DFT results

[r2SCAN on HSE06 geometries] alpha-quartz SiO2 (No. 154), Zr–O complex (Zr_Si–O_i), charge state +2, total spin 1, approximate point group C1 (remark: such values missed their lab check; not corrected for spin contamination): spin-spin contribution to the zero-field splitting D = 56823 MHz, absolute value of the rhombic ZFS parameter E (spin-spin part) = 245 MHz